* trigonal ordered Si0.5Ge0.25Sn0.25(11-20) surface (#156), d_slab = 6.1 Å, hydrogen termination: r2SCAN electron affinity 3.0 eV